DFT results

Within r2SCAN meta-GGA, Ga2Al4CrV4SiO24 [P1] is found to have a modulus of rigidity (G) of 53 GPa and a Young's modulus (Y) of 135 GPa.
Within r2SCAN meta-GGA, BaMn3Co8Si3P2 [No. 123] is found to have a modulus of rigidity (G) of 85 GPa and a Young's modulus (Y) of 211 GPa.